Ta2Nb2CN (P3m1), (11-20) surface, 6.2 Å film
functional: PBEsol
electronic density of states near the Fermi level (within about 0.2 eV): 0.755 states/eV per atom